Relaxed structures from a DFT study of In on Zn's site at the Se core of the 30° Shockley partial in ZnSe (F-43m)

They can include metastable forms and reference structures, such as a clean host or a free molecule. Learned potentials proposed many of the starting structures, and made any amorphous part.

The defect in the dipole's cell (InSe288Zn287, charge -1), relaxed in r2SCAN:
576
Lattice="21.4935 -19.6491 0.9503 20.2659 19.6491 -1.1305 0 0 16.0278" pbc="T T T"
Se 11.009 9.364 -0.541
Zn 27.237 10.254 -0.516
Se 27.236 12.687 -0.474
Se 15.686 6.095 -0.382
Zn 24.956 6.973 -0.409
Se 17.987 9.375 -0.376
Se 24.936 9.415 -0.425
Zn 13.333 10.174 -0.44
Zn 20.299 10.203 -0.373
Se 13.36 12.645 -0.434
Zn 15.687 13.456 -0.361
Zn 22.625 13.492 -0.38
Zn 22.727 3.684 -0.267
Se 22.663 6.132 -0.348
Zn 18 6.918 -0.346
Se 20.313 12.657 -0.35
Se 22.66 15.943 -0.309
Zn 18.072 16.754 -0.265
Se 25.246 -0.423 -0.07
Zn 20.618 0.405 -0.086
Zn 27.498 0.46 -0.089
Zn 13.742 0.354 -0.02
Se 16.17 -3.7 0.149
Zn 18.459 -2.87 0.084
Zn 25.43 -2.881 0.12
Se 30.207 -3.634 0.235
Se 13.925 -6.984 0.34
Zn 30.191 -6.131 0.326
Zn 11.616 -2.964 0.333
Zn 9.29 -6.167 0.554
Se 9.29 -3.739 0.636
Zn 32.559 -2.92 0.575
Se 37.236 -3.729 0.664
Zn 4.71 -2.867 0.761
Se 39.692 -0.432 0.81
Se 4.788 -0.412 0.87
Se 32.773 -0.424 0.855
Zn 37.41 0.408 0.858
Zn 2.518 0.434 0.956
Se 37.581 2.859 1.061
In 9.692 0.227 1.209
Zn 5.101 3.691 1.189
Zn 33.08 3.792 1.205
Se 9.846 2.871 1.349
Se 33.064 6.211 1.277
Zn 30.744 0.666 1.403
Zn 7.511 6.902 1.382
Se 30.753 3.037 1.454
Se 12.176 6.064 1.531
Zn 28.41 7.029 1.463
Se 28.405 9.456 1.477
Zn 26.075 13.486 1.544
Zn 12.258 3.588 1.591
Se 26.129 6.162 1.591
Zn 14.499 6.893 1.611
Se 14.5 9.36 1.573
Se 21.464 9.391 1.629
Zn 16.819 10.182 1.625
Zn 23.769 10.221 1.586
Se 16.843 12.644 1.643
Se 23.766 12.664 1.615
Se 16.953 2.844 1.719
Se 23.898 2.858 1.745
Zn 19.254 3.666 1.743
Zn 26.164 3.723 1.664
Se 19.184 6.118 1.664
Zn 21.489 6.942 1.654
Zn 19.162 13.472 1.659
Se 19.213 15.93 1.73
Zn 21.532 16.775 1.709
Se 21.787 -0.42 1.934
Se 28.709 -0.412 1.939
Zn 17.173 0.4 1.92
Zn 24.069 0.413 1.917
Se 14.905 -0.44 1.986
Se 24.244 -16.766 2.106
Zn 19.633 -15.947 2.135
Se 19.632 -3.685 2.097
Se 26.638 -3.676 2.144
Zn 15.004 -2.884 2.149
Zn 21.934 -2.871 2.083
Se 19.699 -13.496 2.209
Se 26.655 -13.501 2.217
Zn 22.019 -12.67 2.187
Se 22.039 -10.215 2.209
Zn 24.36 -9.404 2.222
Se 17.386 -6.952 2.232
Se 24.353 -6.944 2.188
Zn 19.692 -6.134 2.179
Zn 26.675 -6.147 2.234
Zn 28.965 -2.896 2.196
Zn 15.121 -12.65 2.297
Se 29.02 -10.267 2.308
Se 15.105 -10.217 2.336
Zn 17.415 -9.395 2.251
Se 31.357 -6.964 2.348
Se 12.74 -3.759 2.331
Zn 31.341 -9.447 2.398
Zn 12.763 -6.181 2.355
Zn 10.458 -9.398 2.49
Se 10.447 -6.97 2.543
Zn 33.693 -6.188 2.515
Se 33.74 -3.71 2.581
Zn 8.114 -2.924 2.652
Zn 36.088 -2.91 2.671
Se 5.806 -3.728 2.75
Se 36.239 -0.441 2.849
Zn 40.852 0.416 2.823
Zn 5.934 0.407 2.874
Zn 33.988 0.454 2.88
Se 1.378 -0.414 2.955
Se 8.123 -0.537 3.06
Zn 36.472 3.71 3.077
Se 6.264 2.849 3.187
Se 34.151 2.886 3.187
Zn 31.907 7.023 3.298
Zn 8.651 3.545 3.406
Se 8.672 6.046 3.395
Zn 29.556 3.826 3.473
Se 29.587 6.239 3.454
Zn 10.996 6.885 3.519
Se 11.008 9.364 3.466
Zn 27.238 10.257 3.494
Se 27.237 12.689 3.534
Se 13.445 2.804 3.638
Se 15.693 6.102 3.626
Zn 24.957 6.974 3.599
Se 17.991 9.379 3.631
Se 24.937 9.416 3.583
Zn 13.333 10.175 3.568
Zn 20.303 10.206 3.635
Se 13.36 12.646 3.573
Zn 15.687 13.457 3.646
Zn 22.628 13.496 3.63
Se 27.334 2.891 3.673
Zn 15.75 3.641 3.704
Zn 22.728 3.685 3.741
Se 22.664 6.133 3.66
Zn 18.006 6.922 3.662
Se 20.316 12.66 3.658
Se 22.664 15.947 3.702
Zn 18.074 16.755 3.743
Se 11.427 -0.5 3.831
Se 20.439 2.853 3.761
Se 18.334 -0.421 3.94
Se 25.247 -0.422 3.938
Zn 20.617 0.407 3.924
Zn 27.499 0.461 3.918
Zn 13.663 0.336 3.957
Se 20.766 -16.779 4.129
Zn 23.093 -15.944 4.112
Se 23.119 -3.682 4.099
Zn 18.459 -2.869 4.093
Zn 25.432 -2.88 4.127
Se 23.168 -13.488 4.186
Zn 18.561 -12.668 4.221
Zn 25.497 -12.676 4.215
Se 18.567 -10.22 4.249
Se 25.527 -10.214 4.229
Zn 20.881 -9.4 4.213
Se 20.862 -6.948 4.185
Se 27.865 -6.945 4.25
Zn 16.222 -6.135 4.239
Zn 23.176 -6.139 4.184
Se 16.168 -3.694 4.162
Se 30.207 -3.633 4.242
Se 16.246 -13.496 4.287
Zn 27.858 -9.419 4.293
Zn 30.191 -6.13 4.332
Zn 11.554 -2.861 4.316
Zn 13.945 -9.406 4.351
Se 13.925 -6.975 4.353
Se 11.625 -10.199 4.478
Zn 9.29 -6.151 4.569
Se 9.271 -3.732 4.644
Zn 32.559 -2.919 4.582
Se 37.236 -3.727 4.671
Zn 4.713 -2.856 4.778
Se 39.695 -0.431 4.817
Se 4.8 -0.402 4.902
Se 32.774 -0.424 4.862
Zn 37.412 0.408 4.865
Zn 2.527 0.432 4.973
Se 37.582 2.858 5.067
Zn 5.097 3.692 5.181
Zn 33.081 3.793 5.211
Se 33.065 6.212 5.283
Zn 30.745 0.668 5.411
Se 9.9 2.771 5.426
Zn 7.505 6.926 5.366
Se 30.754 3.038 5.461
Se 12.188 6.088 5.54
Zn 28.411 7.033 5.471
Se 28.407 9.46 5.485
Zn 26.091 13.517 5.55
Zn 12.216 3.617 5.592
Se 26.13 6.164 5.599
Zn 14.509 6.904 5.617
Se 14.505 9.37 5.58
Se 21.47 9.398 5.637
Zn 16.823 10.188 5.632
Zn 23.776 10.234 5.593
Se 23.782 12.68 5.622
Se 16.955 2.848 5.73
Zn 26.164 3.725 5.671
Se 19.188 6.121 5.673
Zn 21.492 6.947 5.662
Se 16.846 12.649 5.65
Zn 19.165 13.475 5.667
Se 19.215 15.932 5.738
Zn 21.534 16.777 5.719
Zn 10.252 0.291 5.763
Se 23.899 2.859 5.753
Zn 19.256 3.668 5.752
Se 21.787 -0.419 5.941
Se 28.71 -0.411 5.946
Zn 17.147 0.399 5.92
Zn 24.07 0.414 5.924
Se 14.87 -0.428 5.974
Se 24.242 -16.764 6.11
Zn 19.634 -15.947 6.141
Se 19.633 -3.685 6.104
Zn 21.935 -2.871 6.09
Se 19.7 -13.497 6.215
Se 26.653 -13.496 6.216
Zn 22.02 -12.67 6.193
Se 22.041 -10.216 6.215
Zn 24.362 -9.404 6.228
Se 17.389 -6.952 6.238
Se 24.354 -6.944 6.195
Zn 19.695 -6.134 6.186
Zn 26.677 -6.146 6.24
Se 26.639 -3.675 6.151
Zn 14.987 -2.871 6.157
Zn 28.966 -2.896 6.203
Zn 15.121 -12.65 6.303
Se 15.107 -10.217 6.342
Se 29.017 -10.25 6.307
Zn 17.417 -9.395 6.258
Se 12.71 -3.718 6.305
Zn 31.343 -9.443 6.405
Se 31.359 -6.961 6.355
Zn 12.754 -6.145 6.355
Zn 10.46 -9.391 6.498
Zn 33.694 -6.186 6.522
Se 10.448 -6.963 6.552
Se 33.741 -3.709 6.588
Zn 36.089 -2.909 6.678
Zn 8.157 -2.848 6.679
Se 5.845 -3.691 6.758
Zn 40.852 0.418 6.831
Se 8.213 -0.425 6.943
Se 36.24 -0.44 6.856
Zn 5.979 0.46 6.891
Zn 33.989 0.454 6.886
Se 1.377 -0.413 6.966
Zn 36.473 3.709 7.083
Se 6.268 2.896 7.186
Se 34.152 2.886 7.193
Zn 8.66 3.639 7.348
Zn 31.908 7.024 7.305
Se 8.664 6.111 7.385
Zn 29.557 3.827 7.48
Se 29.588 6.24 7.461
Zn 11.002 6.896 7.527
Se 11.012 9.375 7.475
Zn 27.24 10.266 7.5
Se 27.24 12.7 7.541
Se 13.449 2.831 7.636
Se 15.695 6.111 7.635
Zn 24.958 6.979 7.606
Se 17.993 9.384 7.639
Se 24.94 9.421 7.59
Zn 13.336 10.18 7.577
Zn 20.306 10.21 7.642
Se 13.363 12.65 7.581
Zn 22.634 13.502 7.635
Se 27.334 2.892 7.68
Zn 15.757 3.654 7.716
Zn 22.728 3.687 7.748
Se 22.665 6.135 7.667
Zn 18.008 6.927 7.67
Se 20.321 12.664 7.665
Zn 15.689 13.459 7.654
Se 22.675 15.953 7.708
Se 20.439 2.854 7.769
Zn 18.075 16.756 7.75
Se 11.466 -0.461 7.896
Se 18.325 -0.42 7.938
Se 25.248 -0.422 7.944
Zn 20.609 0.406 7.927
Zn 27.499 0.462 7.925
Zn 13.712 0.395 7.982
Se 20.767 -16.778 8.136
Zn 23.094 -15.942 8.117
Se 23.12 -3.683 8.106
Zn 18.453 -2.867 8.096
Zn 25.432 -2.88 8.134
Se 23.17 -13.487 8.193
Zn 18.563 -12.668 8.227
Zn 25.5 -12.676 8.218
Se 25.527 -10.214 8.236
Zn 20.883 -9.401 8.22
Se 20.864 -6.949 8.192
Zn 16.219 -6.133 8.241
Zn 23.177 -6.139 8.191
Se 16.163 -3.692 8.159
Se 30.208 -3.632 8.249
Se 16.247 -13.497 8.293
Se 18.569 -10.221 8.255
Zn 27.858 -9.417 8.299
Se 13.922 -6.968 8.344
Se 27.865 -6.942 8.257
Zn 30.192 -6.129 8.339
Zn 11.559 -2.862 8.321
Zn 13.944 -9.4 8.351
Se 11.627 -10.198 8.484
Zn 9.291 -6.139 8.574
Zn 32.56 -2.918 8.589
Se 9.278 -3.712 8.657
Se 37.238 -3.726 8.678
Zn 4.726 -2.845 8.779
Se 39.695 -0.431 8.825
Se 4.817 -0.39 8.894
Se 32.774 -0.423 8.869
Zn 37.412 0.409 8.873
Zn 2.539 0.434 8.975
Zn 9.466 0.331 9.061
Se 37.582 2.859 9.075
Zn 5.094 3.701 9.186
Zn 33.081 3.792 9.218
Se 33.065 6.211 9.289
Zn 30.744 0.667 9.416
Se 9.812 2.794 9.363
Zn 7.501 6.936 9.377
Se 30.754 3.037 9.467
Se 12.168 6.049 9.545
Zn 28.411 7.034 9.477
Se 28.407 9.461 9.49
Zn 12.181 3.554 9.594
Se 26.13 6.164 9.605
Zn 14.487 6.886 9.625
Se 14.499 9.357 9.587
Se 21.47 9.398 9.644
Zn 16.817 10.181 9.639
Zn 23.776 10.234 9.6
Se 23.782 12.68 9.629
Zn 26.09 13.519 9.557
Se 16.955 2.846 9.737
Zn 26.164 3.725 9.678
Se 19.187 6.121 9.68
Zn 21.491 6.947 9.669
Se 16.845 12.644 9.657
Zn 19.164 13.474 9.673
Se 19.217 15.932 9.745
Zn 21.538 16.777 9.723
Se 23.899 2.859 9.759
Zn 19.255 3.668 9.76
Se 21.786 -0.42 9.943
Zn 17.148 0.395 9.927
Zn 24.068 0.413 9.929
Se 14.876 -0.427 9.99
Se 28.709 -0.411 9.953
Se 24.242 -16.762 10.115
Zn 19.635 -15.947 10.148
Se 19.631 -3.685 10.106
Zn 21.932 -2.871 10.095
Se 19.701 -13.496 10.223
Se 26.651 -13.489 10.225
Zn 22.021 -12.671 10.201
Se 22.042 -10.216 10.223
Zn 24.363 -9.405 10.236
Se 17.387 -6.952 10.241
Se 24.355 -6.945 10.203
Zn 19.693 -6.134 10.191
Zn 26.677 -6.146 10.248
Se 26.639 -3.675 10.159
Zn 14.981 -2.872 10.154
Zn 28.966 -2.896 10.21
Zn 15.122 -12.65 10.307
Se 15.107 -10.217 10.341
Se 29.016 -10.241 10.317
Zn 17.417 -9.395 10.263
Se 12.713 -3.727 10.309
Zn 31.343 -9.44 10.413
Se 31.359 -6.958 10.363
Zn 12.76 -6.146 10.351
Zn 10.459 -9.389 10.502
Zn 33.695 -6.185 10.53
Se 10.45 -6.961 10.553
Se 33.741 -3.708 10.596
Zn 8.162 -2.852 10.697
Zn 36.088 -2.908 10.685
Se 5.846 -3.69 10.765
Zn 40.857 0.417 10.837
Se 36.239 -0.44 10.862
Zn 5.957 0.433 10.917
Zn 33.988 0.455 10.894
Se 1.384 -0.412 10.969
Se 8.197 -0.427 10.967
Zn 36.473 3.711 11.09
Se 6.243 2.88 11.195
Se 34.151 2.886 11.2
Zn 8.623 3.621 11.335
Zn 31.907 7.021 11.31
Se 8.657 6.098 11.39
Zn 29.556 3.826 11.487
Se 29.587 6.238 11.466
Zn 10.996 6.885 11.527
Se 11.009 9.366 11.48
Zn 27.238 10.26 11.506
Se 27.237 12.693 11.546
Se 13.431 2.797 11.636
Se 15.686 6.098 11.639
Zn 24.957 6.976 11.613
Se 17.989 9.378 11.645
Se 24.937 9.418 11.596
Zn 13.333 10.175 11.582
Zn 20.302 10.206 11.648
Se 13.361 12.646 11.587
Zn 22.63 13.497 11.642
Se 27.334 2.891 11.686
Zn 15.735 3.637 11.715
Se 22.664 6.134 11.674
Zn 18 6.92 11.675
Se 20.318 12.661 11.672
Zn 15.687 13.456 11.66
Se 22.672 15.948 11.715
Se 11.476 -0.555 11.829
Se 20.439 2.853 11.776
Zn 22.727 3.686 11.755
Zn 18.073 16.755 11.755
Se 18.332 -0.423 11.941
Zn 20.615 0.405 11.932
Zn 27.497 0.46 11.931
Se 25.246 -0.423 11.95
Zn 13.656 0.345 12.006
Se 20.767 -16.778 12.143
Zn 23.094 -15.943 12.124
Se 23.118 -3.683 12.112
Zn 18.454 -2.87 12.101
Zn 25.431 -2.882 12.141
Se 23.169 -13.488 12.201
Zn 18.562 -12.668 12.234
Zn 25.498 -12.675 12.228
Se 25.527 -10.213 12.246
Zn 20.882 -9.401 12.227
Se 20.861 -6.948 12.198
Zn 16.22 -6.136 12.246
Zn 23.175 -6.14 12.198
Se 16.163 -3.695 12.159
Se 16.246 -13.495 12.3
Se 18.567 -10.22 12.261
Zn 27.857 -9.414 12.31
Se 13.925 -6.981 12.341
Se 27.864 -6.94 12.266
Zn 30.191 -6.128 12.347
Se 30.207 -3.631 12.257
Zn 13.946 -9.411 12.353
Zn 11.584 -2.866 12.368
Se 11.626 -10.201 12.488
Zn 9.289 -6.151 12.577
Zn 32.559 -2.918 12.597
Se 9.289 -3.729 12.663
Se 37.236 -3.728 12.684
Zn 4.722 -2.856 12.787
Se 39.693 -0.431 12.828
Se 4.806 -0.402 12.917
Se 32.773 -0.423 12.876
Zn 37.41 0.41 12.878
Zn 9.601 0.324 13.017
Zn 2.53 0.432 12.987
Se 37.582 2.86 13.082
Zn 5.086 3.695 13.196
Zn 33.08 3.792 13.225
Se 9.821 2.793 13.349
Se 33.064 6.211 13.296
Zn 30.744 0.666 13.425
Zn 7.5 6.93 13.383
Se 30.753 3.037 13.474
Se 12.17 6.048 13.549
Zn 28.41 7.028 13.483
Se 28.404 9.455 13.496
Zn 12.185 3.559 13.584
Se 26.129 6.161 13.612
Zn 14.489 6.884 13.63
Se 14.497 9.354 13.594
Se 21.468 9.396 13.65
Zn 16.815 10.179 13.645
Zn 23.773 10.231 13.607
Se 23.78 12.677 13.636
Zn 26.09 13.512 13.564
Se 16.951 2.842 13.738
Zn 26.164 3.723 13.685
Se 19.184 6.119 13.685
Zn 21.489 6.945 13.675
Se 16.842 12.642 13.663
Zn 19.16 13.471 13.679
Se 19.21 15.929 13.75
Zn 21.529 16.774 13.727
Se 23.898 2.858 13.766
Zn 19.251 3.666 13.765
Zn 17.167 0.394 13.932
Zn 24.069 0.412 13.936
Se 14.902 -0.443 13.991
Se 21.786 -0.421 13.951
Se 28.708 -0.411 13.96
Se 24.236 -16.765 14.126
Se 19.63 -3.685 14.114
Zn 21.932 -2.872 14.102
Zn 19.635 -15.947 14.155
Se 19.7 -13.496 14.23
Se 26.65 -13.495 14.236
Zn 22.021 -12.671 14.209
Se 22.04 -10.216 14.231
Zn 24.362 -9.405 14.245
Se 17.385 -6.952 14.249
Se 24.353 -6.945 14.211
Zn 19.691 -6.134 14.198
Se 26.638 -3.677 14.166
Zn 15 -2.885 14.166
Zn 28.965 -2.896 14.218
Zn 15.121 -12.65 14.315
Se 29.016 -10.247 14.325
Zn 17.414 -9.395 14.27
Zn 26.676 -6.148 14.258
Se 12.744 -3.782 14.319
Se 15.104 -10.217 14.351
Zn 31.343 -9.444 14.418
Se 31.358 -6.962 14.37
Zn 12.769 -6.198 14.36
Zn 10.457 -9.402 14.509
Zn 33.694 -6.186 14.536
Se 10.449 -6.975 14.558
Se 33.741 -3.709 14.602
Zn 8.167 -2.874 14.686
Zn 36.088 -2.909 14.692
Se 5.848 -3.696 14.773
Zn 40.845 0.418 14.843
Se 8.235 -0.434 14.908
Se 36.239 -0.44 14.869
Zn 5.979 0.421 14.922
Zn 33.989 0.455 14.901
Se 1.368 -0.416 14.973
Zn 36.472 3.711 15.097
Se 6.246 2.869 15.205
Se 34.151 2.886 15.207
Zn 8.612 3.62 15.303
Zn 31.907 7.019 15.318
Se 8.662 6.09 15.399
Zn 29.556 3.825 15.494
Se 29.586 6.237 15.474
Zn 11.001 6.884 15.53
Se 13.433 2.79 15.642
Se 27.333 2.89 15.693
Zn 15.742 3.635 15.72
Se 11.576 -0.633 15.764
Se 20.438 2.852 15.781
Se 18.335 -0.422 15.956
Zn 23.094 -15.943 16.136
Se 23.117 -3.682 16.119
Se 20.766 -16.778 16.152
Se 23.169 -13.488 16.209
Zn 18.56 -12.667 16.241
Zn 25.5 -12.678 16.239
Zn 20.88 -9.4 16.234
Se 20.86 -6.948 16.206
Zn 23.174 -6.139 16.205
Se 16.245 -13.495 16.308
Se 18.565 -10.219 16.269
Se 25.527 -10.217 16.254
Zn 27.86 -9.425 16.323
Se 27.865 -6.948 16.275
Zn 16.221 -6.141 16.257
Zn 13.946 -9.414 16.369
Se 11.625 -10.203 16.497
